DFT results

rev-vdW-DF2 predicts that an ordered monolayer of the amine C18H39N (R-NH2 → RNH2*, R = octadecyl) on bare ZrN(100) surface (Γ = 3.18 molecules nm⁻², 1/cell) has a number of gauche dihedrals in the tail chains of 0 per cell, a ⟨N<sub>bonds</sub>⟩ (molecule–surface) of 1 per molecule and a N_ads–Zr_surf bond distance of 2.45 angstrom.
rev-vdW-DF2 predicts that an ordered monolayer of the alcohol C18H38O (R-OH → RO* + ½ H2, R = octadecyl) on bare NiAl(110) surface (Γ = 4.33 molecules nm⁻², 1/cell) has a number of gauche dihedrals in the tail chains of 0 per cell, a ⟨N<sub>bonds</sub>⟩ (molecule–surface) of 2 per molecule and a mean bond length between adsorbate O and surface Al of 1.98 angstrom.
rev-vdW-DF2 gives an ordered monolayer of the alcohol C18H38O (R-OH → RO* + H*, R = octadecyl, H* on a surface anion) on bare tetragonal SrTiO3(001), SrO-ended (Γ = 3.3 molecules nm⁻², 1/cell) a number of gauche dihedrals in the tail chains of 0 per cell, a ⟨N<sub>bonds</sub>⟩ (molecule–surface) of 2 per molecule and a mean bond length between adsorbate O and surface Sr of 2.59 angstrom.